{"compound": "TaNbMo10", "space_group": "C2/m", "method": "DFT (PBEsol)", "formation energy [eV/atom]": -0.07}
{"compound": "H2InI5", "space_group": "P1, no. 1", "method": "PBEsol+D3(BJ)", "formation energy [eV/atom]": -0.72}
{"compound": "NaRbBi2Se4", "space_group": "C2", "method": "DFT (PBEsol)", "formation energy [eV/atom]": -0.65}
{"compound": "Au2ZnCl4", "space_group": "I-4, no. 82", "method": "PET-OMAD-S (machine-learned potential)", "formation energy [eV/atom]": -0.36}
{"compound": "Sc4Ga5Si3", "space_group": "Cm", "method": "PET-OMAD-S (machine-learned potential)", "formation energy [eV/atom]": -0.50}
{"compound": "VNi2", "space_group": "Cmcm", "method": "BLYP", "remark": "doubtful: it includes the strain energy of another functional's geometry", "formation energy [eV/atom]": -0.20}
{"compound": "CuPdP", "space_group": "P4/nmm, no. 129", "method": "r2SCAN+rVV10", "formation energy [eV/atom]": -0.18}
{"compound": "Mg2AgAlSe4", "space_group": "I-42m", "method": "PET-OMAD-S (machine-learned potential)", "formation energy [eV/atom]": -0.89}